DFT results

Formula & Symmetry & Functional & Remark & Result \\
\hline
MnPd5 & Amm2, No. 38 & DFT-PBEsol & - & mean atomic volume 14 Å3/atom \\
AgPd3Au2Sn8 & Pm & OFR2 & doubtful: it includes the strain energy of another functional's geometry & formation energy from the elements -0.3 eV per atom \\